Within r2SCAN+rVV10, polar o-ZrO$_2$ with 3.12% of the cations replaced by Mg and 1.56% of the O sites left vacant as compensation (film orientation (111), biaxial strain -1%, one Zr$_{31}$MgO$_{63}$ SQS, switching path: uniform, via Pbcm, oxygen through the cation planes) is found to have a mean travel of the anions relative to the cations of 0.689 Å and an effective charge of an anion over its travel of -1.99 e. Within r2SCAN+rVV10, polar orthorhombic (Pca21) HfO$_2$ with Y on 3.12% of the cation sites and F on 1.56% of the anion sites (zero stress, single Hf$_{31}$YO$_{63}$F SQS cell, homogeneous polarization switching with polar and spacer layers interchanged) is found to have a mean travel of the anions relative to the cations of 0.567 Å and an effective charge of an anion over its travel of -1.93 e. Within r2SCAN+rVV10, polar orthorhombic (Pca21) ZrO2 with Ce on 6.25% of the cation sites ((111) film at -1% biaxial strain, one quasi-random Zr30Ce2O64 cell, uniform polarization reversal through the tetragonal structure) is found to have a mean travel of the anions relative to the cations of 0.574 Å and an effective charge of an anion over its travel of -1.97 e. Within r2SCAN+rVV10, Cd-doped wurtzite ZnO with Cd on 33.3% of cation sites (σ = 0, Zn$_{32}$Cd$_{16}$O$_{48}$ SQS (one configuration), homogeneous P reversal, wurtzite → h-BN-like → inverted wurtzite) is found to have a mean travel of the anions relative to the cations of 1.254 Å and an effective charge of an anion over its travel of -2.00 e. polar o-Hf$_{0.5}$Zr$_{0.5}$O$_2$ with 9.38% of the cations replaced by Pb and 4.69% of the O sites left vacant as compensation (zero stress, single Zr$_{15}$Hf$_{14}$Pb$_3$O$_{61}$ SQS cell, homogeneous polarization switching with polar and spacer layers interchanged) was studied in r2SCAN+rVV10, where its mean travel of the anions relative to the cations equals 0.477 Å and its effective charge of an anion over its travel equals -1.95 e. Er-doped wurtzite GaN with Er on 4.17% of cation sites (σ = 0, Ga$_{46}$Er$_2$N$_{48}$ SQS (one configuration), homogeneous P reversal, wurtzite → h-BN-like → inverted wurtzite) was studied in r2SCAN+rVV10, where its mean travel of the anions relative to the cations equals 1.273 Å and its effective charge of an anion over its travel equals -2.97 e. Pca2₁ HfO$_2$ with Gd on 12.5% and Ta on 12.5% of the cation sites (fully relaxed, one Hf$_{24}$Gd$_4$Ta$_4$O$_{64}$ SQS, uniform shift-across (SA) switching path through Pbcm, O passing through the cation planes) was studied in r2SCAN+rVV10, where its mean travel of the anions relative to the cations equals 0.698 Å and its effective charge of an anion over its travel equals -2.03 e. polar o-ZrO$_2$ with 3.12% of the cations replaced by Ca and 1.56% of the O sites left vacant as compensation (biaxially strained (-1%) (111) film, single Zr$_{31}$CaO$_{63}$ SQS, coherent polarization reversal through the tetragonal structure) was studied in r2SCAN+rVV10, where its mean travel of the anions relative to the cations equals 0.545 Å and its effective charge of an anion over its travel equals -1.98 e. polar orthorhombic (Pca21) Hf0.5Zr0.5O2 with Mn on 6.25% of the cation sites and compensating vacancies on 3.12% of the O sites (stress-free, one quasi-random Hf15Zr15Mn2O62 cell, uniform polarization reversal with the polar and spacer layers swapping roles) was studied in r2SCAN+rVV10, where its mean travel of the anions relative to the cations equals 0.531 Å and its effective charge of an anion over its travel equals -1.97 e. polar orthorhombic (Pca21) HfO2 with La on 6.25% of the cation sites and Ta on 6.25% of the cation sites (stress-free, one quasi-random Hf28La2Ta2O64 cell, uniform polarization reversal with the polar and spacer layers swapping roles) was studied in r2SCAN+rVV10, where its mean travel of the anions relative to the cations equals 0.566 Å and its effective charge of an anion over its travel equals -1.95 e. wurtzite AlN in which Hf replaces 4.17% of the cations and C replaces 4.17% of the anions (σ = 0, Al$_{46}$Hf$_2$C$_2$N$_{46}$ SQS (one configuration), homogeneous P reversal, wurtzite → h-BN-like → inverted wurtzite) was studied in r2SCAN+rVV10, where its mean travel of the anions relative to the cations equals 1.139 Å and its effective charge of an anion over its travel equals -3.01 e. Within r2SCAN+rVV10, polar orthorhombic (space group No. 29) HfO$_2$ co-substituted with Y (6.25% of cation sites) and Si (3.12% of cation sites) plus compensating O-site vacancies (1.56% of O sites) (fully relaxed, one Hf$_{29}$Y$_2$SiO$_{63}$ SQS, uniform shift-across (SA) switching path through Pbcm, O passing through the cation planes) is found to have a mean travel of the anions relative to the cations of 0.742 Å and an effective charge of an anion over its travel of -2.03 e. polar o-Hf$_{0.5}$Zr$_{0.5}$O$_2$ with 6.25% of the cations replaced by Co and 3.12% of the O sites left vacant as compensation (zero stress, single Hf$_{15}$Zr$_{15}$Co$_2$O$_{62}$ SQS cell, homogeneous polarization switching with polar and spacer layers interchanged) was studied in r2SCAN+rVV10, where its mean travel of the anions relative to the cations equals 0.497 Å and its effective charge of an anion over its travel equals -1.97 e. Within r2SCAN+rVV10, Er-doped wurtzite GaN with Er on 25% of cation sites (σ = 0, Ga$_{36}$Er$_{12}$N$_{48}$ SQS (one configuration), homogeneous P reversal, wurtzite → h-BN-like → inverted wurtzite) is found to have a mean travel of the anions relative to the cations of 1.205 Å and an effective charge of an anion over its travel of -3.00 e. polar orthorhombic (Pca21) ZrO$_2$ with Al on 6.25% of the cation sites and F on 3.12% of the anion sites (fully relaxed, one Zr$_{30}$Al$_2$O$_{62}$F$_2$ SQS, uniform shift-across (SA) switching path through Pbcm, O passing through the cation planes) was studied in r2SCAN+rVV10, where its mean travel of the anions relative to the cations equals 0.771 Å and its effective charge of an anion over its travel equals -1.95 e. Within r2SCAN+rVV10, Hf$_{0.5}$Zr$_{0.5}$O$_2$ (polar orthorhombic, Pca2_1) with Al on 6.25% of cation sites and O-site vacancies of which 1.56% of O sites are compensating and 3.12% uncompensated (zero stress, one Hf$_{15}$Zr$_{15}$Al$_2$O$_{61}$ SQS supercell, coherent switching path through the t-phase) is found to have a mean travel of the anions relative to the cations of 0.521 Å and an effective charge of an anion over its travel of -2.11 e.